Simulation summary

harmonic transition-state theory on r2SCAN+rVV10//rev-vdW-DF2 predicts that the reaction Ir(cod)(Cp)* → Ir(Cp)* + cod* on Ir(211) precovered with 7.7 CO per nm² (1.82 nm² cell, cod: 1,5-cyclooctadiene) (remark: the same calculation in rev-vdW-DF2 missed its lab check on clean surfaces' barriers; the barrier may be too high, as the path starts above the reactants' lowest state; no saddle was found on the path; may be too fast, as any rise to the separated fragments isn't counted) has a log10 of the forward rate constant in s⁻¹ at 200 °C of -50.1, a log10 of the forward rate constant in s⁻¹ at 300 °C of -38.8, a log10 of the forward rate constant in s⁻¹ at 400 °C of -31.0 and a log10 γ (reaction probability per gas-phase collision with the surface, no blocking by the layer, 300 °C) of -39.5. harmonic transition-state theory on optB88-vdW//rev-vdW-DF2 gives the reaction RhCp(CO)* → Rh(Cp)* + CO* on Rh(100) (remark: the same calculation in rev-vdW-DF2 missed its lab check on barriers; a ligand is bound by another atom than usual; an adsorbate's ring lies on the surface, and has nearly left its metal) a log10 of the forward rate constant in s⁻¹ at 200 °C of 12.2, a log10 of the forward rate constant in s⁻¹ at 300 °C of 12.3 and a log10 of the forward rate constant in s⁻¹ at 400 °C of 12.4. harmonic transition-state theory on optB88-vdW//rev-vdW-DF2 predicts that the reaction Mo(CH2CHCH2)Cp(CO)2* → Mo(CH2CHCH)Cp(CO)2* + H* on Mo(110) precovered with 11.4 O per nm² (1.75 nm² surface supercell) (remark: the same calculation in rev-vdW-DF2 missed its lab check on clean surfaces' barriers; the layer rearranges into a higher form than its reference, and a lower one may exist; the layer has a lower arrangement that the search missed; may be too fast, as any rise to the separated fragments isn't counted) has a log10 of the forward rate constant in s⁻¹ at 200 °C of 9.9, a log10 of the forward rate constant in s⁻¹ at 300 °C of 10.4 and a log10 of the forward rate constant in s⁻¹ at 400 °C of 10.8. harmonic transition-state theory on optB88-vdW//rev-vdW-DF2 gives the surface reaction Al(acac)(CH3)* → Al(acac)* + CH3* at the Ru(10-11) surface (acac: acetylacetonate) (remark: the same calculation in rev-vdW-DF2 missed its lab check on barriers) a log10 of the forward rate constant in s⁻¹ at 200 °C of 3.8, a log10 of the forward rate constant in s⁻¹ at 300 °C of 5.4, a log10 of the forward rate constant in s⁻¹ at 400 °C of 6.6 and a log10 of the reverse reaction rate per site in s⁻¹ at unit coverages and 300 °C of 7.0.